DFT results

C6H7ClO3 [Pnma] by r2SCAN+rVV10 -> effective mass of electrons along the crystallographic c axis 4.9 m_e, conduction-band effective mass along b 13 m_e, electron effective mass along the a axis 20 m_e
SrCdAsF [P4/nmm] by r2SCAN -> electron effective mass in the ab plane 0.19 m_e, effective mass of electrons along the crystallographic c axis 0.37 m_e
ErTmAg₂Te₄ [Cmm2] by r2SCAN+rVV10 -> effective mass of electrons along the crystallographic c axis 0.28 m_e, conduction-band effective mass along b 0.76 m_e, electron effective mass along the a axis 1.1 m_e
Ca₂ScNpN₄ [P2/m] by r2SCAN -> conduction-band effective mass along b 0.23 m_e, m_e* at 18° from the ab-plane normal 0.49 m_e, effective electron mass at 18° to the a direction 1.4 m_e
Li3Eu2NbN4 [C2/c] by r2SCAN -> electron mass in a direction 10° away from the perpendicular to the b–c plane 0.88 m_e, effective electron mass m*_e (⊥ to that direction) 1.1 m_e
LiAgMnI₄ [I-4] by r2SCAN+U+rVV10 -> electron effective mass in the ab plane 1.0 m_e, effective mass of electrons along the crystallographic c axis 0.99 m_e
Rb₃FeSe₄ [C2] by r2SCAN+rVV10 -> effective electron mass at 21° to the c direction 6.0 m_e, conduction-band effective mass along b 19 m_e
Bi₂NiAlO₆ [R3] by r2SCAN+U -> electron effective mass in the ab plane 3.5 m_e, effective mass of electrons along the crystallographic c axis 3.8 m_e
K₂PbP₂O₇ [P-1] by r2SCAN -> electron mass in a direction 22° away from the perpendicular to the b–c plane 0.79 m_e, m_e* at 22° from [1−11] 1.5 m_e, m_e* at 18° from the ab-plane normal 2.4 m_e
MgSiO₃ (magnesium metasilicate) [Pbcn] by r2SCAN -> effective mass of electrons along the crystallographic c axis 0.44 m_e, conduction-band effective mass along b 0.45 m_e, electron effective mass along the a axis 0.46 m_e
Na₂Ge₃P₃ [C2/m] by r2SCAN -> conduction-band effective mass along b 0.46 m_e, m_e* at 14° from [101] 0.60 m_e, m_e* at 11° from [10−1] 1.8 m_e
PbNi(SeO4)2 [R-3] by r2SCAN+U -> electron effective mass in the ab plane 0.59 m_e, effective mass of electrons along the crystallographic c axis 1.1 m_e
C20H24N2O14Rb2 [P-1] by r2SCAN+rVV10 -> electron effective mass along the a axis 2.1 m_e
Ca₃B₂N₄ [Cmce] by r2SCAN -> conduction-band effective mass along b 0.45 m_e, electron effective mass along the a axis 0.46 m_e, effective mass of electrons along the crystallographic c axis 0.54 m_e
CdNpTiO₆ [P-31c] by r2SCAN -> electron effective mass in the ab plane 3.1 m_e, effective mass of electrons along the crystallographic c axis 3.4 m_e
Sr₃Hf₂O₇ [Ccce] by r2SCAN -> conduction-band effective mass along b 0.63 m_e, electron effective mass along the a axis 0.74 m_e, effective mass of electrons along the crystallographic c axis 1.2 m_e